* (001) Bi₆CdO₄(PO₄)₄ surface (P-1), against: InP: band alignment (HSE06, as a correction to r2SCAN) (remark: about 1.3 eV more on a face of like energy) HSE06 valence band offset (hole barrier) from InP 1.00 eV